Computed values

## Ca2Ti2SnSiO10 (C2)
DFT-HSE06 results
remark: doubtful: the cell and its end members may not have kept one structure
energy of mixing from CaTiSiO5 and CaTiSnO5 in the C2/c structure: 13.66 meV/atom